First-principles data

GdB<sub>6</sub> (space group Pm-3m, No. 221) was studied in vdW-DF2, where its formation energy per atom equals -0.47 eV atom⁻¹. siderite (FeCO<sub>3</sub>) was studied in vdW-DF-cx, where its formation energy per atom equals -1.24 eV atom⁻¹. In the lab, it shows a formation enthalpy of -747.68 kJ/mol (siderite, 298 K). Within vdW-DF-cx, LuAg<sub>2</sub> (space group I4/mmm, No. 139) is found to have a formation energy per atom of -0.34 eV atom⁻¹. SrBi2O6 (space group P-31m) was studied in SCAN, where its formation energy per atom equals -1.38 eV atom⁻¹.